Simulation summary

Na3Cu3P2Se7S (P1, No. 1) was studied in r²SCAN, where its energy of mixing from Na3Cu3P2S8 and Na3Cu3P2Se8 in the P1 structure equals -0.810 meV/atom.